Computed values

We ran HSE06 on r2SCAN+rVV10 geometries on Si substituting for Zr at the 180° domain wall on (100) in ferroelectric orthorhombic (Pca2_1) ZrO2 (tetragonal mode in phase across the wall, in-register polar layers, 0 charge state, defect position (0, 0, 0) in nonpolar parent cell units, one defect every 51 Å² of wall, non-crossing wall motion (O within its cation tetrahedron)) (remark: not checked against measurements; the defect partly reverses its neighbours; the wall slides freely from some places; the fixed cell favours places midway through a step; depends on the cell's width; a well on the path isn't counted; only estimated from the clean wall's barrier) and found that its highest overall climb for the wall to pass the defect (easier direction) is 0.472 eV and its highest overall climb for the wall to pass the defect (harder direction) is 0.846 eV.
We ran harmonic transition-state theory on rev-vdW-DF2 on the reaction cyclo[C(C(CH2)(CH3))CHCHC(CH2)CHCH]* + O* → cyclo[C(C(CH)(CH3))CHCHC(CH2)CHCH]* + OH* on Ru(0001) (remark: this method missed its lab check on barriers) and found that its log10 of the forward rate constant in s⁻¹ (200 °C, per site at unit coverages) is -2.2, its log10 of the forward rate constant in s⁻¹ (300 °C, per site at unit coverages) is 0.5, its log10 of the forward rate constant in s⁻¹ (400 °C, per site at unit coverages) is 2.4 and its log10 of the backward rate constant in s⁻¹ (300 °C, per site at unit coverages) is 4.3.
When CoSi(100) slab with Co/Si termination and an OH adsorbate layer (slab cell with a surface area of 1.17 nm²) is calculated with optB88-vdW//rev-vdW-DF2 (remark: not checked against measurements; the surface itself rearranges; at best metastable in rev-vdW-DF2), the mean formation energy per adsorbate (11.9 per nm², against H2O(g) and H2(g)) is -0.66 eV and the mean formation energy per adsorbate (15.4 per nm², against H2O(g) and H2(g)) is -0.38 eV.
When a C atom (bonded to O and 2 C) of intact adsorbed hexafluoroacetylacetone (enol) on amorphous HfO2 with 6.7 OH groups/nm² (coverage 0.84 × 10¹⁴ cm⁻²) is calculated with r2SCAN on r2SCAN+rVV10 geometries (remark: one small patch, and a learned potential made the glass; at best metastable, as a reacted form is lower; a bond of the surface opens), the Bader charge of C (ground state) is 0.60 e, the Bader charge of C (with the core hole, counting its charge) is -0.46 e and the adsorbate's gain of Bader electrons with the core hole (which overstates the charge transfer) is 0.23.
We ran LC-ωPBE-D3(BJ)/SMD//B3LYP-D4 on the aqueous cleavage of the Si-O bond of Si(OH)3-OCH3 (a cluster model of deposited SiO2) by HF2⁻ (associative alternative to the lowest reaction path identified, at 1 M etchant with 3 more explicit waters) (remark: this method missed its lab check) and found that its Gibbs energy barrier at 25 °C (largest rise from the reactants or any minimum reached first) is 65.5 kJ/mol.
We ran HISS on the oxygen vacancy after N addition in the near-interface region of Al2O3 (amorphous) on In2O3(001) (bixbyite) (at a depth of 0.0 Å from interface 1 in bixbyite In2O3) (remark: one site in one model; the same calculation in HSE06 missed its lab check) and found that its transition level above valence band of bixbyite In2O3 (0/-1) is 2.85 eV.
When the Σ39 (752)[-111] symmetric tilt grain boundary in CsCl-type RhAl is calculated with PBEsol + Landauer transport (remark: the same calculation in r2SCAN missed its lab check on pure metals' clean boundaries), the specific resistance is 4.62 fΩ m², the mean electron reflection probability is 66.6 % and the Landauer conductance per area is 0.1441 ×10¹⁵ S/m².
We ran r2SCAN+rVV10 on the etch step (*O)SiF3 + COF2(g) → *OCOF + SiF4(g) (COF2 breaking the last Si-O back bond; once the site has reacted with 1 HF) on α-quartz SiO2(0001) with 9.7 geminal silanols per nm² (1.44 nm² cell) and found that its length of the new O-C bond in the product is 1.30 Å.
When oxygen vacancy in 1:4:1 amorphous In-Ga-Zn oxide (In:Ga:Zn cation ratio) (realization no. 7 of the 174-atom cell, electron chemical potential at the CBM, atomic reference ½O2) is calculated with DD-PBE0 (remark: a learned potential made the glass; not checked against measurements), the lowest formation energy plus long-range migration barrier (charge +2) is 5.64 eV.
We ran HSE06 on wurtzite-type AlN with boron substituted on 4.17% and lanthanum on 4.17% of the cation sites (unstressed, disorder represented by a single Al44B2La2N48 quasirandom cell) (remark: the same calculation in r2SCAN+rVV10 missed its lab check) and found that its electromechanical coupling kt² is 6.8 %.
We ran r2SCAN on the substitutional Mo-Cl pair (both on Cu sites) in Cu (space group Fm-3m) (supercell of 108 sites, pair distance 4.56 Å, ideal sites 4.37 Å apart, 2 shared host neighbours) (remark: this method missed its lab check on indium's pairs in Cu and Ag) and found that its binding energy (positive if they attract) is 0.103 eV.
When C2H5(ads) → C2H4(ads) + H(ads) on Al-terminated Al3Ta(110) is calculated with rev-vdW-DF2 (remark: this method missed its lab check), the activation barrier from the adsorbed reactant is 1.28 eV.
We ran r2SCAN on r2SCAN+rVV10 geometries on a surface Al atom (bonded to 6 Ru and 3 Al, and to C and Ru of the adsorbate; level with the adsorbate-free surface's top heavy atom) beside intact adsorbed tricarbonyl(1,3-cyclohexadiene)ruthenium on bare RuAl(110) (coverage 1.00 per nm²) and found that its Bader charge of Al (ground state) is 1.92 e and its Bader charge of Al (with the core hole, counting its charge) is 0.54 e.
We ran harmonic transition-state theory on r2SCAN+rVV10//rev-vdW-DF2 on Al(CH3)2Cl2* + NiCl* -> Al(CH3)Cl2* + Ni(CH3)Cl* on Al/Ni-terminated NiAl (110) (remark: the same calculation in rev-vdW-DF2 missed its lab check on barriers; only an estimate, as no saddle converged) and found that its log10 of the forward rate constant in s⁻¹ (200 °C, per site at unit coverages) is 5.3, its log10 of the forward rate constant in s⁻¹ (300 °C, per site at unit coverages) is 6.4, its log10 of the forward rate constant in s⁻¹ (400 °C, per site at unit coverages) is 7.2 and its log10 of the backward rate constant in s⁻¹ (300 °C, per site at unit coverages) is -0.8.
We ran r2SCAN+rVV10 on Al,Ta-codoped polar orthorhombic HfO2 (Pca2₁) with 3.12% Al and 3.12% Ta on the cation sites (unstressed, disorder represented by a single Hf30AlTaO64 quasirandom cell) (remark: not checked against measurements) and found that its mean optical permittivity is 4.73.
When the Σ49 (853)[-111] symmetric tilt grain boundary in diamond-cubic Si is calculated with r2SCAN (remark: from thin grains and few k-points, so it can be tenths of an eV off; a lower structure may exist; may depend on the cell's size), the highest occupied level relative to the bulk valence band maximum is -0.10 eV and the lowest empty level relative to the bulk conduction band minimum is 0.11 eV.
When wurtzite AlN alloyed with Sc at 16.7% of the cation sites ((0001) film, +1% epitaxial strain, one Al40Sc8N48 SQS supercell) is calculated with r2SCAN (remark: not checked against measurements), the lattice constant a is 3.215 Å and the lattice constant c is 4.963 Å.
We ran PBEsol on a freestanding 1.2 nm thick membrane with (110) surface orientation, made of CoAl (space group Pm-3m) (6-atomic-layer slab, ordered H adsorption on the top side at 8.9 × 10¹⁴ atoms/cm², conduction along [001] at 300 K, site-projected within atomic spheres) and found that its share of the ballistic conductance (on the adsorbed H) is 0.2 %, its share of the ballistic conductance (layer 1 from the top, Al/Co) is 21.5 %, its share of the ballistic conductance (layer 2 from the top, Al/Co) is 9.0 %, its share of the ballistic conductance (layer 3 from the top, Al/Co) is 9.2 %, its share of the ballistic conductance (layer 4 from the top, Al/Co) is 11.2 % and its share of the ballistic conductance (layer 5 from the top, Al/Co) is 15.3 %.
When the reaction Ru(dmbd)(CO)3 → C9H9O3Ru* + H* (by C-H scission; Ru(dmbd)(CO)3 = tricarbonyl(2,3-dimethylbutadiene)ruthenium) on bare Pt(111) (1.07 nm² cell) is calculated with RPBE//r2SCAN+rVV10 (remark: r2SCAN+rVV10 missed its lab check on barriers; its electronic state is in doubt), the transition-state energy (relative to the separated reactants) is 0.62 eV.
When the reaction AsH3(g) → AsH2* + H* (dissociative adsorption; AsH2 goes to the Si atom and H to the Ge atom) at the two atoms of one dimer (bare Si and bare Ge) on otherwise H-covered Si(001)-2×1 (2.36 nm² cell) is calculated with r2SCAN+rVV10 (remark: not checked against measurements), the adsorption energy before reaction (negative if bound) is -0.89 eV and the reaction energy (from the separated reactants to the product) is -2.25 eV.
When the gas-phase reaction between MoO2Br2 and Si2H6 yielding the addition product MoO(SiH3O)(SiH3)Br2 is calculated with PBE0-D3(BJ)//ωB97X-D3(BJ) (remark: not checked against measurements), the activation enthalpy at 298 K (from separated reactants, singlet path) is 124.1 kJ/mol.
We ran optB88-vdW//rev-vdW-DF2 on the surface reaction MoO2Br2_ads + Si_ads → MoO2Br_ads + SiBr_ads on Si-terminated Mo3Si(110) (remark: the same calculation in rev-vdW-DF2 missed its lab check; the saddle has no imaginary mode on a rigid slab; the barrier may be too low, as DFT didn't follow the whole path) and found that its activation barrier from the separately adsorbed reactants is 1.01 eV.
When the reaction HF(g) → HF(surface, split or whole) on initially bare bixbyite Y2O3(111), after adsorbing 6.2 HF per nm² (1.94 nm² cell) is calculated with RPBE//r2SCAN+rVV10 (remark: not checked against measurements; a rebuilt layer, which a real surface needn't reach), the mean reaction energy (from zero up to this coverage) is -1.69 eV and the mean reaction energy (from 4.6 per nm² up to this coverage) is -1.20 eV.
When a freestanding Hf0.5Zr0.5O2 membrane with (011) faces and 8 cation layers, derived from the polar oIII polymorph (Pca2_1) (polar axis [001], Hf planes alternating with Zr planes, adsorbed F⁻ (positive face) and F on O sites (negative face), each at a coverage of 1 per 37 Å²) is calculated with HSE06 on r2SCAN+rVV10 geometries (remark: not checked against measurements; the k-mesh can miss a band edge), the ionisation energy (polarization's positive face) is 9.05 eV, the ionisation energy (polarization's negative face) is 6.85 eV, the electron affinity (polarization's positive face) is 3.94 eV, the electron affinity (polarization's negative face) is 1.73 eV and the calculated band gap (counting any surface states) is 5.12 eV.
When a Ga atom (bonded to 5 O; 2.96 Å from the defect) at an O vacancy holding one H (charge -1; as H on metal; the missing O was bonded to 2 In and 2 Zn; nearest metals Zn at 2.0 Å, In at 2.1 Å, In at 2.3 Å, Zn at 2.4 Å and Ga at 2.7 Å) in amorphous In-Ga-Zn oxide (In:Ga:Zn = 2:1:2) is calculated with LAK on r2SCAN geometries (remark: such values missed their lab check; a learned potential made the glass; it may ionize in a larger cell; metals trap two of the electrons, and in HSE06 such forms are almost never as stable as charge +1), the quadrupole coupling C_Q of ⁷¹Ga is 11.9 MHz.
When a surface Mo atom (bonded to O and 10 Mo, and to S of the adsorbate; 1.1 Å below the adsorbate-free surface's top heavy atom) beside intact adsorbed H2S on O-covered Mo(110) (0.50 ML, threefold sites, 2×1) (coverage 0.89 × 10¹⁴ cm⁻²) is calculated with PBEsol ΔSCF on r2SCAN+rVV10 geometries (remark: at best metastable, as a reacted form is lower), the core-level Mo 3d5/2 binding energy (from the Fermi level, calibrated to one measured line) is 228.03 eV and the core-level Mo 3d5/2 binding-energy shift (relative to the substrate's own line) is 0.13 eV.
We ran optB88-vdW//r2SCAN+rVV10 on MoCl5 adsorbed on a full inhibitor layer of (dimethylamino)trimethylsilane (bound by SiMe3(NMe2) + H* → SiC3H9* + C2H7N; 3.4 per nm²), less one molecule per cell, on amorphous TiO2 with 4.1 OH/nm² (in-plane cell area 1.46 nm²) (remark: not checked against measurements; one patch of a glass that a learned potential made) and found that its molecular adsorption energy (negative if bound) is -1.03 eV.
When an O atom (bonded to 3 Ga; 1.55 Å from the defect) at an O vacancy (charge 0; the missing O was bonded to 1 In and 2 Ga; nearest metals Ga at 1.6 Å, Ga at 1.8 Å, In at 2.2 Å, Ga at 3.2 Å and Ga at 3.5 Å) in amorphous In-Ga mixed oxide with a molar In-to-Ga ratio of 1:2 is calculated with HSE06 on r2SCAN geometries (remark: such values missed their lab check; a learned potential made the glass), the quadrupole coupling C_Q of ¹⁷O is 3.76 MHz.
When gaseous TeF2 (name: tellurium difluoride) is calculated with PBE0-D3(BJ)//ωB97X-D3(BJ) (remark: not checked against measurements), the vertical ionization energy is 9.27 eV, the adiabatic ionization energy is 9.18 eV, the vertical electron affinity is 0.81 eV and the anion vertical detachment energy is 3.06 eV.
When a 4-layer stack of InSe in AbbA CaaC AbbA BaaB stacking (stacking sequence read from the bottom up, capital letters denote anions) is calculated with rev-vdW-DF2 with spin-orbit coupling (remark: not checked against measurements), the valence band maximum relative to the vacuum above (at 0.15 of the way from Γ to K) is -5.614 eV, the share of the valence band maximum on layer 1 from the bottom is 16 %, the share of the valence band maximum on layer 2 from the bottom is 36 %, the share of the valence band maximum on layer 3 from the bottom is 33 %, the share of the valence band maximum on layer 4 from the bottom is 14 % and the conduction band minimum relative to the vacuum above (at Γ) is -5.024 eV.
We ran PBEsol ΔSCF on r2SCAN+rVV10 geometries on a surface O atom (bonded to 2 Zn, and to Ga of the adsorbate; 0.2 Å above the adsorbate-free surface's top heavy atom) beside the adsorbed product of the step O-GaEt2* + H2O → O-GaEt(OH)* + C2H6 (earlier: GaEt3 binds at O-H and loses Et as C2H6) on hydroxylated wurtzite ZnO(0001), with 5.6 bridging OH per nm² (coverage 0.92 per nm²) (remark: its lab check passed, but had no case like this; the slab has an unscreened polarization field; the slab's own field lowers the top's lines by roughly 0.2 eV against the substrate's; the product may have lower forms) and found that its core-level O 1s binding energy (from the vacuum level of the adsorbate-free surface, calibrated to one measured line) is 532.79 eV and its core-level O 1s binding-energy shift (relative to the substrate's own line) is -0.74 eV.
When the gas-phase ion-pair formation e⁻ + AlMe(nPr) → AlMe⁺ + nPr⁻ + e⁻ is calculated with ωB97M-V//ωB97X-D3(BJ) (remark: not checked against measurements), the thermochemical threshold energy at 0 K is 9.34 eV.